(11-20)-oriented SrSnS3 surface (R-3), slab thickness = 6.8 Å by DFT-PBEsol → surface energy σ 0.34 J m-2
(100)-oriented Mg2HgZnS4 surface (I-42m), slab thickness = 14.2 Å by r²SCAN+D3(BJ)-ATM+SOC (remark: doubtful: it includes the strain energy of another functional's geometry) → surface energy σ 1.17 J m-2